With r2SCAN ΔSCF on HSE06 geometries, we obtain for a Si atom (bonded to 3 Si at 2.30 to 2.41 Å; 0.0 Å from the defect's centre; 1.0 Å into the Si from the interface) at a Si dangling bond (backed by three Si, a centre of the Pb family) (charge -1; 1.0 Å into the Si from the interface) in a stack of model of the nitrided Si(001)–SiO<sub>2</sub> interface (remark: atoms' shifts narrowly missed their lab check; one small model of the interface; the frozen core made Si's shifts 12% too large in test molecules) a Si 2p core-level binding-energy shift ΔE<sub>B</sub> from the average peak position inside the pristine silicon of -1.28 eV.